Computed values

AM05 run on ScTi3Bi2P2 (space group P-3m1), P3m1-type order, 2% pairs of dissimilar atoms (remark: doubtful: it includes the strain energy of another functional's geometry) finished: energy relative to the P3m1 order with 24% unlike pairs = -8.660 meV/atom